baddeleyite-type hafnium oxide, nearest-neighbor Sn_Hf–N_O pair, charge +2, spin 1/2, on the O site with 3 Hf at a mean 2.08 Å, about C1 symmetry, nucleus: Hf with 7 O at 2.03 to 2.25 Å, 3.08 Å from the atom with the most spin
functional: r²SCAN on HSE06 geometries
site spin magnetisation (Voronoi-cell integration): 0.011 electrons

β-Si₃N₄(0001) (NH₂: 6.0 nm⁻², NH: 6.0 nm⁻²), etch step (*N)SiF3 + COF2(g) → *N(COF) + SiF4(g) (COF2 breaking the last Si-N back bond; once the site has reacted with 2 HF; the site also has a dative bond), cell area 1.50 nm²
functional: RPBE//r²SCAN+rVV10
remark: r2SCAN+rVV10 missed its lab check on barriers; a higher saddle may lie on the way; a lower path may exist; other bonds change too; the by-product is still bonded; the reference surface relaxed to a lower form; the saddle covers only a later part of the step; the saddle covers only part of the step
reverse barrier from the adsorbed products: 3.32 eV